DFT results

amorphous InGaZnO4, O atom (bonded to 2 Ga and 1 Zn; 3.54 Å from the defect) at interstitial H (charge -1; as a hydroxyl; nearest metals Ga at 2.5 Å, Ga at 2.5 Å, Zn at 2.6 Å, Zn at 3.0 Å and In at 3.3 Å) / r²SCAN (remark: such values missed their lab check; a learned potential made the glass; it may ionize in a larger cell; metals trap two of the electrons, and in HSE06 such forms are almost never as stable as charge +1; includes a lasting rearrangement of the glass) / C_Q (e²qQ/h) of ¹⁷O 5.60 MHz / electric field gradient asymmetry parameter 0.23
an O vacancy with added H near the interface of amorphous Al2O3 on amorphous In3GaZn2O8, 5.2 Å into the amorphous Al2O3 from interface 1 / HISS (remark: one site in one model; a nearby site is lower; a lower state of another sort isn't counted; a lower structure may be missing; the passivant doesn't stay bonded at the defect; includes a wider rearrangement of the stack; not checked against measurements) / passivation reaction energy at the midgap Fermi level of amorphous In3GaZn2O8, chemical potential set by H2 molecules (negative if exothermic) -2.51 eV